Simulation summary

r2SCAN ΔSCF on r2SCAN+rVV10 geometries predicts that an N atom (bonded to 3 F, and to Hf of the surface) of intact adsorbed NF3 on fluorinated monoclinic HfO$_2$(001) with 7.6 × 10¹⁴ bridging F atoms/cm² (coverage 0.95 per nm²) (remark: not checked against measurements; one of several forms of this termination; the surface is metastable, as it has a lower form; at best metastable, as a reacted form is lower) has a N 1s BE shift, initial-state part (reference: N bonded to 3 F in gas-phase NF$_3$) of 1.32 eV.